Within r²SCAN+U shifted to the HSE06 gap, K2LiCeCl6 [P21/c] is found to have a direct absorption edge (α = 1 μm⁻¹) of 6.28 eV, a calculated optical absorption onset relative to E_g of 1.43 eV, a direct absorption edge (α = 10 μm⁻¹) of 7.83 eV, a direct contribution to the absorption coefficient at 589 nm of 0.00 per μm and an ideal PCE at 0.5 μm absorber thickness (direct transitions only) of 0.0 %.
C10H8Br2N2Zn [P-1, No. 2] was studied in r²SCAN+rVV10 shifted to the HSE06 gap, where its direct absorption edge (α = 1 μm⁻¹) equals 3.70 eV, its calculated optical absorption onset relative to E_g equals 0.08 eV, its direct absorption edge (α = 10 μm⁻¹) equals 3.84 eV, its direct contribution to the absorption coefficient at 589 nm equals 0.00 per μm and its ideal PCE at 0.5 μm absorber thickness (direct transitions only) equals 0.6 %.
Within r²SCAN+rVV10 shifted to the HSE06 gap, Ca6N2Te3 [R-3c, No. 167] is found to have a direct absorption edge (α = 1 μm⁻¹) of 3.20 eV, a calculated optical absorption onset relative to E_g of 0.35 eV, a direct absorption edge (α = 10 μm⁻¹) of 3.40 eV, a direct contribution to the absorption coefficient at 589 nm of 0.00 per μm and an ideal PCE at 0.5 μm absorber thickness (direct transitions only) of 3.1 %.
CH7N9 [P21/c, No. 14] was studied in r²SCAN+rVV10 shifted to the HSE06 gap, where its direct absorption edge (α = 1 μm⁻¹) equals 6.33 eV, its calculated optical absorption onset relative to E_g equals 0.10 eV, its direct absorption edge (α = 10 μm⁻¹) equals 6.95 eV, its direct contribution to the absorption coefficient at 589 nm equals 0.00 per μm and its ideal PCE at 0.5 μm absorber thickness (direct transitions only) equals 0.0 %.
Within r²SCAN+rVV10 shifted to the HSE06 gap, Mg2BeBr6 [C2/c, No. 15] is found to have a direct absorption edge (α = 1 μm⁻¹) of 5.62 eV, a calculated optical absorption onset relative to E_g of 0.10 eV, a direct absorption edge (α = 10 μm⁻¹) of 6.45 eV, a direct contribution to the absorption coefficient at 589 nm of 0.00 per μm and an ideal PCE at 0.5 μm absorber thickness (direct transitions only) of 0.0 %.
Within r²SCAN+rVV10 shifted to the HSE06 gap, Fr2(OH)Cl [P21/m, No. 11] is found to have a direct absorption edge (α = 1 μm⁻¹) of 4.94 eV, a calculated optical absorption onset relative to E_g of 0.44 eV, a direct absorption edge (α = 10 μm⁻¹) of 6.18 eV, a direct contribution to the absorption coefficient at 589 nm of 0.00 per μm and an ideal PCE at 0.5 μm absorber thickness (direct transitions only) of 0.0 %.
RbSrCeCl6 [P-31c, No. 163] was studied in r²SCAN+U shifted to the HSE06 gap, where its direct absorption edge (α = 1 μm⁻¹) equals 6.39 eV, its calculated optical absorption onset relative to E_g equals 1.52 eV, its direct absorption edge (α = 10 μm⁻¹) equals 7.98 eV, its direct contribution to the absorption coefficient at 589 nm equals 0.00 per μm and its ideal PCE at 0.5 μm absorber thickness (direct transitions only) equals 0.0 %.
CsCe2Br7 [Pnma] was studied in r²SCAN+U shifted to the HSE06 gap, where its direct absorption edge (α = 1 μm⁻¹) equals 4.35 eV, its calculated optical absorption onset relative to E_g equals 0.01 eV, its direct absorption edge (α = 10 μm⁻¹) equals 5.82 eV, its direct contribution to the absorption coefficient at 589 nm equals 0.00 per μm and its ideal PCE at 0.5 μm absorber thickness (direct transitions only) equals 0.0 %.
Within r²SCAN+U shifted to the HSE06 gap, ZnCoGeO4 [P4122, No. 91] is found to have a direct absorption edge (α = 1 μm⁻¹) of 4.15 eV, a calculated optical absorption onset relative to E_g of 1.06 eV, a direct absorption edge (α = 10 μm⁻¹) of 4.73 eV, a direct contribution to the absorption coefficient at 589 nm of 0.00 per μm and an ideal PCE at 0.5 μm absorber thickness (direct transitions only) of 0.5 %.
Ca2Cu(PO4)2 [P-1, No. 2] was studied in r²SCAN shifted to the HSE06 gap, where its direct absorption edge (α = 1 μm⁻¹) equals 4.91 eV, its calculated optical absorption onset relative to E_g equals 0.59 eV, its direct absorption edge (α = 10 μm⁻¹) equals 5.04 eV, its direct contribution to the absorption coefficient at 589 nm equals 0.00 per μm and its ideal PCE at 0.5 μm absorber thickness (direct transitions only) equals 0.0 %.
54R-zinc sulphide [R3m, No. 160] was studied in r²SCAN shifted to the HSE06 gap, where its direct absorption edge (α = 1 μm⁻¹) equals 3.41 eV, its calculated optical absorption onset relative to E_g equals 0.02 eV, its direct absorption edge (α = 10 μm⁻¹) equals 4.57 eV, its direct contribution to the absorption coefficient at 589 nm equals 0.00 per μm and its ideal PCE at 0.5 μm absorber thickness (direct transitions only) equals 1.6 %.
Within r²SCAN shifted to the HSE06 gap, TlHSeO3 [P-1, No. 2] is found to have a direct absorption edge (α = 1 μm⁻¹) of 4.55 eV, a calculated optical absorption onset relative to E_g of 0.37 eV, a direct absorption edge (α = 10 μm⁻¹) of 4.84 eV, a direct contribution to the absorption coefficient at 589 nm of 0.00 per μm and an ideal PCE at 0.5 μm absorber thickness (direct transitions only) of 0.0 %.
C30H36B2O4 [P-1] was studied in r²SCAN+rVV10 shifted to the HSE06 gap, where its direct absorption edge (α = 1 μm⁻¹) equals 4.03 eV, its calculated optical absorption onset relative to E_g equals 0.10 eV, its direct absorption edge (α = 10 μm⁻¹) equals 4.03 eV, its direct contribution to the absorption coefficient at 589 nm equals 0.00 per μm and its ideal PCE at 0.5 μm absorber thickness (direct transitions only) equals 0.0 %.
Within r²SCAN+U shifted to the HSE06 gap, InAlVF6 [P312] is found to have a direct absorption edge (α = 1 μm⁻¹) of 3.64 eV, a calculated optical absorption onset relative to E_g of 0.40 eV, a direct absorption edge (α = 10 μm⁻¹) of 5.46 eV, a direct contribution to the absorption coefficient at 589 nm of 0.00 per μm and an ideal PCE at 0.5 μm absorber thickness (direct transitions only) of 0.8 %.
Cs4AuBr2Cl [P2/m, No. 10] was studied in r²SCAN+rVV10 shifted to the HSE06 gap, where its direct absorption edge (α = 1 μm⁻¹) equals 4.08 eV, its calculated optical absorption onset relative to E_g equals 0.12 eV, its direct absorption edge (α = 10 μm⁻¹) equals 4.15 eV, its direct contribution to the absorption coefficient at 589 nm equals 0.00 per μm and its ideal PCE at 0.5 μm absorber thickness (direct transitions only) equals 0.0 %.
Within r²SCAN shifted to the HSE06 gap, CaC2O4 (calcium oxalate) [C2/m, No. 12] is found to have a direct absorption edge (α = 1 μm⁻¹) of 5.51 eV, a calculated optical absorption onset relative to E_g of 0.57 eV, a direct absorption edge (α = 10 μm⁻¹) of 6.34 eV, a direct contribution to the absorption coefficient at 589 nm of 0.00 per μm and an ideal PCE at 0.5 μm absorber thickness (direct transitions only) of 0.0 %.
Within r²SCAN shifted to the HSE06 gap, CsNaLaF5 [C2/c, No. 15] is found to have a direct absorption edge (α = 1 μm⁻¹) of 8.37 eV, a calculated optical absorption onset relative to E_g of 0.34 eV, a direct absorption edge (α = 10 μm⁻¹) of 9.10 eV, a direct contribution to the absorption coefficient at 589 nm of 0.00 per μm and an ideal PCE at 0.5 μm absorber thickness (direct transitions only) of 0.0 %.
Within r²SCAN+U shifted to the HSE06 gap, Mg2FeSbO6 [P21/m] is found to have a direct absorption edge (α = 1 μm⁻¹) of 3.82 eV, a calculated optical absorption onset relative to E_g of 0.01 eV, a direct absorption edge (α = 10 μm⁻¹) of 3.97 eV, a direct contribution to the absorption coefficient at 589 nm of 0.00 per μm and an ideal PCE at 0.5 μm absorber thickness (direct transitions only) of 0.2 %.
RbK2Gd(PO4)2 [P-3m1, No. 164] was studied in r²SCAN shifted to the HSE06 gap, where its direct absorption edge (α = 1 μm⁻¹) equals 6.81 eV, its calculated optical absorption onset relative to E_g equals 0.23 eV, its direct absorption edge (α = 10 μm⁻¹) equals 8.34 eV, its direct contribution to the absorption coefficient at 589 nm equals 0.00 per μm and its ideal PCE at 0.5 μm absorber thickness (direct transitions only) equals 0.0 %.
Within r²SCAN shifted to the HSE06 gap with spin–orbit coupling, KIrZnH6 [P312, No. 149] is found to have a direct absorption edge (α = 1 μm⁻¹) of 4.26 eV, a calculated optical absorption onset relative to E_g of 0.67 eV, a direct absorption edge (α = 10 μm⁻¹) of 5.12 eV, a direct contribution to the absorption coefficient at 589 nm of 0.00 per μm and an ideal PCE at 0.5 μm absorber thickness (direct transitions only) of 0.0 %.
Within r²SCAN shifted to the HSE06 gap with spin–orbit coupling, Rb2KPb2F7 [C2/m, No. 12] is found to have a direct absorption edge (α = 1 μm⁻¹) of 4.79 eV, a calculated optical absorption onset relative to E_g of 0.17 eV, a direct absorption edge (α = 10 μm⁻¹) of 4.87 eV, a direct contribution to the absorption coefficient at 589 nm of 0.00 per μm and an ideal PCE at 0.5 μm absorber thickness (direct transitions only) of 0.0 %.
Within r²SCAN+rVV10 shifted to the HSE06 gap, C11H16N4O [P-1, No. 2] is found to have a direct absorption edge (α = 1 μm⁻¹) of 4.80 eV, a calculated optical absorption onset relative to E_g of 0.09 eV, a direct absorption edge (α = 10 μm⁻¹) of 4.83 eV, a direct contribution to the absorption coefficient at 589 nm of 0.00 per μm and an ideal PCE at 0.5 μm absorber thickness (direct transitions only) of 0.0 %.
Within r²SCAN shifted to the HSE06 gap, BaPdO2 [Cmcm, No. 63] is found to have a direct absorption edge (α = 1 μm⁻¹) of 3.90 eV, a calculated optical absorption onset relative to E_g of 0.49 eV, a direct absorption edge (α = 10 μm⁻¹) of 4.09 eV, a direct contribution to the absorption coefficient at 589 nm of 0.00 per μm and an ideal PCE at 0.5 μm absorber thickness (direct transitions only) of 0.1 %.
C2H8N10 [P21/c] was studied in r²SCAN+rVV10 shifted to the HSE06 gap, where its direct absorption edge (α = 1 μm⁻¹) equals 5.75 eV, its calculated optical absorption onset relative to E_g equals 0.23 eV, its direct absorption edge (α = 10 μm⁻¹) equals 5.81 eV, its direct contribution to the absorption coefficient at 589 nm equals 0.00 per μm and its ideal PCE at 0.5 μm absorber thickness (direct transitions only) equals 0.0 %.